DFT results

formula	space group	functional	electron density of states mass [m_e]	effective density of conduction states at 300 K [per cm³]	distance to the next conduction band [eV]	hole mass [m_e]	hole density of states mass [m_e]	effective density of valence states at 300 K [per cm³]
C12H32N2O9	C2, No. 5	r2SCAN+rVV10	3.9	1.9e+20	0.14	16	10	8.4e+20
Sr3GeSe4	Pmn2_1, No. 31	r2SCAN+rVV10	1.3	3.9e+19	0.00	0.80	1.5	4.6e+19
thallium aluminum sulfide (Tl3Al7S12)	P2_1, No. 4	r2SCAN meta-GGA	2.9	1.2e+20	0.01	1.5	2.0	6.8e+19
francium chloride (FrCl4)	P1, No. 1	r2SCAN+rVV10	5.9	3.6e+20	0.23	1.2	7.3	5e+20
Hf2ON2	C2/m, No. 12	r2SCAN meta-GGA	2.4	9.1e+19	0.60	1.1	1.8	5.9e+19
rubidium strontium magnesium chloride (Rb3SrMg2Cl9)	P-3m1, No. 164	r2SCAN+rVV10	0.39	6.2e+18	0.73	2.3	8.1	5.8e+20
C4H10I3NZr	P-1, No. 2	r2SCAN+rVV10	5.9	3.6e+20	0.10	2.5	3.5	1.7e+20
RbSb2O4(PO4)	C2/c	r2SCAN meta-GGA	0.50	8.9e+18	0.51	8.6	12	9.9e+20